Calculated properties

GaIn<sub>5</sub>P<sub>4</sub>Sb<sub>2</sub> (Pm), Sn substituting for In (site 1 of 5), on 1 of 10 sublattice sites; r²SCAN; calculated gap between filled and empty levels 0.000 eV
Zn<sub>8</sub>Cd<sub>2</sub>Se<sub>3</sub>S<sub>5</sub>Te<sub>2</sub> (C2); r²SCAN; electron effective mass 0.15 electron masses